Formula  Symmetry  Case  Theory  Remark  Result
H⁺ fragment ion production via e⁻ + MnH(CO)5 → Mn(CO)5 + H⁺ + 2e⁻ in the gas phase  -  -  r2SCAN-D4//ωB97X-D3(BJ)  not checked against measurements  thermodynamic energy threshold E_thr at 0 K 16.35 eV
Be and Ge co-doped wurtzite AlN (25% and 25% of cation sites, respectively)  -  zero external stress, random alloy modelled by one Al24Be12Ge12N48 SQS  r2SCAN+rVV10  -  (Z*_11 + Z*_22)/2 of N, mean, with axis 3 along c -2.49 e; mean transverse (Born) effective charge Z*_T of N for displacement and polarization along c -2.64 e
Al in place of one Si atom 0.6 Å below the Si-terminated hexagonal MoSi2(10-11) surface  -  -  RPBE on rescaled rev-vdW-DF2 geometries  the same calculation in rev-vdW-DF2 missed its lab check on pure metals  substitution energy of Al for Si relative to bulk Al and bulk Si -0.02 eV; E_seg (vs. equivalent site 4.5 Å deep, negative when this site is preferred) -0.11 eV
Ti2N  P4_2/mnm  vacancy-mediated migration of Li, Ti-site substitutional–vacancy pair, vacancy also on the Ti site  optB86b-vdW on r2SCAN geometries  not checked against measurements; activation energies built on it missed their lab check  barrier to long-range 3D migration 2.20 eV; highest saddle-point energy for solute jumps, relative to the most stable solute–vacancy pair 0.96 eV